First-principles data

Formula	Space group	Case	Method	Remark	Result
a-Al₂O₃ (7.2 OH/nm²)	-	reaction O-H* + Ru(tmm)(CO)3 → O-Ru(CO)3(tmm·H)* (Ru(tmm)(CO)3 = tricarbonyl(trimethylenemethane)ruthenium) at a full inhibitor layer of (dimethylamino)trimethylsilane (bound by SiMe3(NMe2) + H* → SiC3H9* + C2H7N; 2.7 per nm²), less one molecule per cell,, 1.11 nm² supercell	rev-vdW-DF2//r²SCAN+rVV10	not checked against measurements; one patch of a glass that a learned potential made; the slab has a lower form	ΔE‡ relative to the separated reactants 0.69 eV; E_TS − E_IS, with the adsorbed state as initial state (IS) 1.29 eV; ΔE_TS = E_TS(with inhibitor) − E_TS(without inhibitor), best site on each surface 0.00 eV; reaction energy with the products still adsorbed, referenced to the separated reactants -0.30 eV
Al	#225	close-packed ledge of type A, with a fourfold microfacet, on (111)-oriented surfaces, no reconstruction, monolayer-high, from the (112) vicinal surface with 6.6 Å wide terraces	LDA on rescaled PBEsol geometries	the same calculation in r2SCAN+rVV10 missed its lab check; not converged with the slab's thickness or the k-mesh	E_step per period along the step 255 meV; ledge energy per unit length 90.3 meV/Å
Al-site Cl at the commensurate RuAl(110)/3C-SiC(111) heterointerface, Si-terminated on the SiC side	-	one impurity atom per 1.64 nm², near-coincidence match of 13:20 surface cells, in-plane rotation 16.1°, misfit accommodated by straining SiC 0.8% and -1.3%	PBEsol	not checked against measurements; an idealized interface, with no sites tried inside the SiC	minimum segregation energy over all sites, relative to a substitutional site in bulk RuAl (negative if bound) -2.10 eV
InP	-	Mg substituting for In (MgIn), q = -1, no scattering by free electrons or holes	r²SCAN + T-matrix and Boltzmann transport	this method missed its lab check on dopants that give free carriers; the defect's scattering is probably a little low; the change in the bonds probably reaches beyond the atoms calculated	defect concentration n_d that lowers κ_L by 10% at 300 K 7.1e+18 cm⁻³; defect concentration n_d that lowers κ_L by 50% at 300 K 1e+20 cm⁻³
gas-phase dissociation YMeCl2⁻ → YMeCl⁻ + Cl	-	-	ωB97M-V//ωB97X-D3(BJ)	not checked against measurements	energy of dissociation at 0 K 5.35 eV
gas-phase dissociation SiMe2(OH)⁻ → SiMe(OH) + CH3⁻	-	-	ωB97M-V//ωB97X-D3(BJ)	not checked against measurements	energy of dissociation at 0 K 3.05 eV
the reaction BOC(CH3)(CHC(CH3)(O))* → acac* + B* on Ru(0001)	-	acac: acetylacetonate	harmonic transition-state theory on optB88-vdW//rev-vdW-DF2	the same calculation in rev-vdW-DF2 missed its lab check on barriers	log10 of the rate constant of the forward reaction in s⁻¹ at 200 °C 0.0; log10 of the rate constant of the forward reaction in s⁻¹ at 300 °C 2.3; log10 of the rate constant of the forward reaction in s⁻¹ at 400 °C 3.9; common logarithm of the rate constant of the back reaction in s⁻¹ per site, at 300 °C and unit coverages 7.2
the gas-phase reaction SiH3(iBu) → SiH3 + iBu	-	-	a collision-limit estimate on ωB97M-V//PBE0-D3(BJ)	not checked against measurements	upper bound on log10(k∞/s⁻¹) at 200 °C -20.8; upper bound on log10(k∞/s⁻¹) at 300 °C -13.9; upper bound on log10(k∞/s⁻¹) at 400 °C -9.0